Calculated properties

## BaTiO3 (Amm2), -0.75% biaxial strain in the (010) plane
DFT-PBEsol results
longest distance from Ba to its first shell of neighbours: 2.893 Å
strain normal to the (010) plane: 0.341 %